Simulation summary

TlMoBr4 (P21/c) (temperature: 300) was studied in Boltzmann equation in r2SCAN, where its mean relative phonon linewidth at 300 K (r2SCAN) equals 7.8 % and its r2SCAN coherence fraction κ$_C$/(κ$_P$ + κ$_C$) at 300 K equals 54 %. Within DD-RSH-CAM, triclinic Mg$_5$Al$_6$O$_{14}$ (P$\bar{1}$, no. 2) is found to have a calculated DD-RSH-CAM direct–fundamental gap difference E$_g$,dir − E$_g$ of 0.00 eV. GaOCl (Pca21) was studied in HSE06+D3, where its heat of formation equals -1.7 eV/atom. YVO4 (I41/amd) was studied in r2SCAN, where its heat of formation equals -3.3 eV/atom. The (0001) surface of rhombohedral Mg$_3$H$_4$O (R$\bar{3}$m, no. 166) was studied in r2SCAN+rVV10, where its surface energy γ equals 0.1 J/m². Within r2SCAN, Y2MgHf6O16 (R-3) is found to have a heat of formation of -3.7 eV/atom. Within r2SCAN, orthorhombic Nb$_2$N$_3$ (Pnma, no. 62) is found to have a heat of formation of -1.1 eV/atom. Within r2SCANh, monoclinic HgZnSi$_2$As$_3$P (Pc, no. 7) is found to have a static dielectric constant ε$_0$ of 14. Within HSE06, tetragonal Al$_2$GeS (I$\bar{4}$2d, no. 122) is found to have a cell volume per atom of 22 A^3/atom. PaC (Fm-3m) was studied in r2SCAN+rVV10, where its heat of formation equals -0.6 eV/atom. Within r2SCAN, Cs3SrBiZrTe3 (P-1) is found to have a G of 5 GPa and an elastic modulus of 13 GPa. Within isotropic Eliashberg theory in r2SCAN, rhombohedral Na$_2$Pt$_3$P (R$\bar{3}$m, no. 166) is found to have an isotropic Eliashberg T$_c$ of 0.4 K. tetragonal Hf$_3$Zr$_4$GeO$_{16}$ (P$\bar{4}$2m, no. 111) was studied in HSE06, where its cell volume per atom equals 11 A^3/atom. Within r2SCAN, triclinic Na$_2$ZnPbSn$_4$ (P1, no. 1) is found to have an incompressibility of 36 GPa. Within r2SCAN, orthorhombic Ti$_4$BN$_2$ (Cmcm, no. 63) is found to have a ρ of 4.98 g/cm^3, a signed distance to the hull of all other phases (positive above) of 26 meV/atom, a crystal binding energy relative to isolated atoms of 6.37 eV/atom and a DOS at the Fermi level of 0.36 per eV per atom. monoclinic Ti$_3$SnO$_7$ (P2$_1$/m, no. 11) (wavelength: 193) was studied in HSE06 with independent particles, where its linear absorption coefficient at a wavelength of 193 nm from HSE06 hybrid-functional bands equals 93.42 per μm, its HSE06 high-frequency dielectric constant in the independent-particle approximation equals 5.23 and its Abbe number from the HSE06 band structure equals 14.7.